Calculated properties

The (100) surface of NbVCo (Amm2) was studied in r2SCAN, where its γ_surf equals 2.72 J m⁻².
Within r2SCAN+rVV10, the (123) surface plane of Cd₂SiTe₄ (I4̄, #82) is found to have a γ_surf of 0.51 J m⁻².
Within r2SCAN, the (101̄1) surface plane of HfMn₆Sn₆ (P6/mmm, #191) is found to have a γ_surf of 0.94 J m⁻².
Within r2SCAN, the (100) surface plane of Rh₂UO₆ (P4₂/mnm, #136) is found to have a γ_surf of 1.57 J m⁻².
The (011̄2) surface plane of HoAu₃Al₇ (R3̄c, #167) was studied in r2SCAN+rVV10, where its γ_surf equals 1.59 J m⁻².
Within r2SCAN, the (101) surface plane of SrSmCoO₄ (I4mm, #107) (no spin) (remark: may be polar) is found to have a γ_surf of 1.70 J m⁻².
Within r2SCAN, the (110) surface plane of Mn₃Co₂₀B₆ (Fm3̄m, #225) is found to have a γ_surf of 2.50 J m⁻².
Within r2SCAN+rVV10, the (211) surface plane of P₄S₃ (Pnma, #62) is found to have a γ_surf of 0.15 J m⁻².
Within r2SCAN, the (151) surface of TaPd5 (Cmmm) is found to have a γ_surf of 1.77 J m⁻².
The (11-1) surface of Cu3AsSe2S2 (C2) was studied in r2SCAN, where its γ_surf equals 0.33 J m⁻².
The (211) surface plane of KAlTe₂ (I4/mcm, #140) was studied in r2SCAN+rVV10, where its γ_surf equals 0.38 J m⁻².
The (201) surface plane of Li₂Cd₂O₃ (C2/m, #12) was studied in r2SCAN, where its γ_surf equals 0.53 J m⁻².
The (301) surface plane of Ba₈AuBi₅ (I4̄, #82) was studied in r2SCAN+rVV10, where its γ_surf equals 0.63 J m⁻².
The (110) surface of V8N (P42/mnm) was studied in r2SCAN, where its γ_surf equals 2.69 J m⁻².
Within r2SCAN, the (010) surface of Y3Ni6Zn5 (Immm) (no spin) is found to have a γ_surf of 1.45 J m⁻².
Within r2SCAN, the (011) surface plane of CsAlTiO₄ (Imm2, #44) (remark: perhaps lowered by a distortion) is found to have a γ_surf of 0.79 J m⁻².
Within r2SCAN, the (130) surface plane of BaSbO₂Cl (Cmcm, #63) is found to have a γ_surf of 0.35 J m⁻².
The (022̄7) surface plane of Sc₃Mo₄ (R3̄m, #166) was studied in r2SCAN, where its γ_surf equals 1.71 J m⁻².
Within r2SCAN, the (112) surface plane of ZnSiP₂ (P4̄m2, #115) is found to have a γ_surf of 0.90 J m⁻².
The (213̄1) surface plane of Cu₃TaTe₃S (R3m, #160) was studied in r2SCAN+rVV10, where its γ_surf equals 0.73 J m⁻².
The (010) surface plane of Y₆CdTl₅ (Cmmm, #65) was studied in r2SCAN, where its γ_surf equals 0.83 J m⁻².
The (110) surface plane of Mg₅Al₂Te₈ (I4̄m2, #119) was studied in r2SCAN, where its γ_surf equals 0.38 J m⁻².
The (111̄) surface plane of AgPS₃ (C2/m, #12) was studied in r2SCAN+rVV10, where its γ_surf equals 0.30 J m⁻².
Within r2SCAN, the (10-13) surface of Sc2Fe3Al (P63/mmc) is found to have a γ_surf of 1.86 J m⁻².